DFT results

When an ordered monolayer of the amine C18H39N (R-NH2 → RNH2*, R = octadecyl) on unmodified tantalum (110) (3.72 molecules per nm², 2 per cell) is calculated with optB88-vdW on rev-vdW-DF2 geometries (remark: not checked against measurements; noisy by about 0.05 eV), the substrate workfunction (WF) before SAM deposition is 4.99 eV.
We ran rev-vdW-DF2 on an ordered monolayer of the carboxylic acid C11H5F17O2 (R-COOH → RCOO* + ½ H2, R = 1H,1H,2H,2H-perfluorodecyl) on bare Al(111) (2.9 molecules per nm², 1 per cell) (remark: not checked against measurements) and found that its substrate workfunction (WF) before SAM deposition is 4.24 eV.